Formula & System & Theory & Remark & Log10 of the net rate per site in s⁻¹, ignoring competing reactions (150 °C) & Log10 of the net rate per site in s⁻¹, ignoring competing reactions (250 °C) & Log10 of the net rate per site in s⁻¹, ignoring competing reactions (350 °C) \\
\hline
amorphous SiO2 with 4.1 OH per 100 Å² of surface & reaction O-H* + HfCpCl3 → O-HfCl3* + CpH (HfCpCl3 = trichloro(cyclopentadienyl)hafnium) at a full inhibitor layer of (dimethylamino)trimethylsilane (bound by SiMe3(NMe2) + H* → SiC3H9* + C2H7N; 2.8 per nm²), less one molecule per cell,, supercell area 1.45 nm², p_gas = 10 Pa & transition-state theory on rev-vdW-DF2//r2SCAN+rVV10 & not checked against measurements; one patch of a glass that a learned potential made; the slab has a lower form; with estimated vibrations & -12.1 & -10.3 & -9.0 \\
bare (0001) face of ruthenium & reaction HfCpCl3 → Hf(C5H5)Cl2* + Cl* (HfCpCl3 = trichloro(cyclopentadienyl)hafnium) at a full inhibitor layer of acetic acid (bound by AcOH → C2H3O2* + ½ H2; 7.6 per nm²), less one molecule per cell,, supercell area 1.57 nm², p_gas = 10 Pa & transition-state theory on rev-vdW-DF2//r2SCAN+rVV10 & not checked against measurements; from a constrained structure, not a true saddle; the final products' energy is unknown; the inhibitors move aside, over an unknown barrier; with estimated vibrations & -36.1 & -29.6 & -25.2 \\
a-Si3N4 with an areal density of 4.3 per nm² for NH2 and 4.3 per nm² for NH & reaction Ru(tmm)(CO)3 → Ru(tmm)(CO)2* + CO (Ru(tmm)(CO)3 = tricarbonyl(trimethylenemethane)ruthenium) at a full inhibitor layer of methanesulfonic acid (bound by MeSO3H + NH2* → CH3SO3* + NH3; 3.4 per nm²), supercell area 1.16 nm², p_gas = 10 Pa & transition-state theory on optB88-vdW//r2SCAN+rVV10 & not checked against measurements; from a constrained structure, not a true saddle; its edge-sharing tetrahedra may be unusually reactive; one patch of a glass that a learned potential made; the final products' energy is unknown; the slab has a lower form; with estimated vibrations & -38.7 & -31.4 & -26.3 \\